Computed values

Q: What does DFT-HSE06 give for PbKIO<sub>6</sub> [#149]?
A: The calculated direct gap E<sub>g</sub>^dir is 3.17 eV.

Task: estimate the DFT-HSE06 result for cesium metaphosphate (CsPO<sub>3</sub>) [#19].
Answer: calculated direct gap E<sub>g</sub>^dir 7.32 eV